crystal  symmetry  system  theory  remark  formation energy E_f [eV]
Ti2Pt3Ni3  Pmmm  neutral Pt-on-Ti antisite, 32-atom cell, from the pure elements  DFT (PBEsol)  -  2.76
Mg3Y3RhAgCu  P3  neutral N interstitial, 27-atom cell, from the pure elements  PET-MAD-S 1.6 (machine-learned potential)  -  -1.91
monoclinic Mg2SnSiN4  P21  neutral missing Mg atom (site 2 of 2), 32-atom simulation cell, with respect to the elemental phases  revTPSS  doubtful: it includes the strain energy of another functional's geometry  6.53
rhombohedral MgY2HfO6  R3  neutral Y on the Hf site, 40-atom simulation cell, with respect to the elemental phases  HSE06 hybrid DFT  doubtful: it includes the strain energy of another functional's geometry  4.21
monoclinic Ca3Ga4Al2  C2/m  neutral missing Ga atom (4-fold site), 27-atom simulation cell, with respect to the elemental phases  r2SCAN meta-GGA  -  1.53
NaSr2RuO6  P21/c  neutral Ru vacancy, 40-atom cell, from the pure elements  MS-PBEl  doubtful: it includes the strain energy of another functional's geometry  9.76
Ba2ZnIn3Ga4  P-4m2  neutral Ga vacancy (site 1 of 3), 30-atom cell, from the pure elements  DFT (PBEsol)  -  0.74
ZnSbI  Cmcm  neutral Zn interstitial, 30-atom cell, from the pure elements  DFT-LDA  doubtful: it includes the strain energy of another functional's geometry  1.33
Sc6PtTe2  P31m  neutral Sc interstitial, 27-atom cell, from the pure elements  DFT (PBEsol)  -  3.37
orthorhombic TiTaCo2Al4  Pmm2  neutral Co on the Ta site, 32-atom simulation cell, with respect to the elemental phases  DFT (PBEsol)  -  -0.31
orthorhombic Ag2Cu3Al8  Cmmm  neutral Ag on the Cu site (14-fold site), 26-atom simulation cell, with respect to the elemental phases  DFT (PBEsol)  -  0.62
monoclinic PtPdTe2Se2  Pc  neutral Te on the Se site (next to 1 Pd, 2 Pt and 1 Te), 24-atom simulation cell, with respect to the elemental phases  DFT-LDA  doubtful: it includes the strain energy of another functional's geometry  -0.08
trigonal MgCd2Zn3Se6  P3m1  neutral missing Zn atom (site 1 of 3), 36-atom simulation cell, with respect to the elemental phases  PET-OMat-S (machine-learned potential)  -  2.99
tetragonal UNiGa5  P4/mmm  neutral Ga on the Ni site, 28-atom simulation cell, with respect to the elemental phases  HSE06 hybrid DFT  not the ground state; doubtful: it includes the strain energy of another functional's geometry  1.75
tetragonal Ga3As2Sb  P-4m2  neutral As on the Sb site, 24-atom simulation cell, with respect to the elemental phases  DFT (PBEsol)  -  -0.46
tetragonal Y2NiAl8  P4/mmm  neutral Al on the Y site, 33-atom simulation cell, with respect to the elemental phases  DFT-LDA  doubtful: it includes the strain energy of another functional's geometry  2.84
monoclinic In2Al3P5  Cm  neutral In on the P site (site 5 of 5), 30-atom simulation cell, with respect to the elemental phases  PBEsol+D3  doubtful: it includes the strain energy of another functional's geometry  3.91
PtSSe  P3m1  neutral S-on-Se antisite (site 2 of 4), 36-atom cell, from the pure elements  r2SCAN+D3(BJ)  -  -0.15
tetragonal TaNb4Cu4Si4  I4/m  neutral missing Nb atom, 26-atom simulation cell, with respect to the elemental phases  DFT (PBEsol)  -  3.74
trigonal Hf5TiC3N3  P3m1  neutral missing N atom (site 3 of 3), 36-atom simulation cell, with respect to the elemental phases  DFT (PBEsol)  -  3.29
triclinic Ti2Ta4Nb  P-1  neutral Ta on the Nb site, 35-atom simulation cell, with respect to the elemental phases  r2SCAN+SOC  doubtful: it includes the strain energy of another functional's geometry  0.07
orthorhombic TiMo5PtAl  Pmm2  neutral Al on the Ti site, 32-atom simulation cell, with respect to the elemental phases  DFT (PBEsol)  -  0.59
monoclinic In4Ga3AlP8  Pm  neutral missing In atom (site 1 of 4), 32-atom simulation cell, with respect to the elemental phases  MS-PBEl  doubtful: it includes the strain energy of another functional's geometry  3.71
cubic Ti3Si  Pm-3n  neutral interstitial O atom, 32-atom supercell, Si-rich conditions  HSE06 hybrid DFT  doubtful: it includes the strain energy of another functional's geometry  -4.07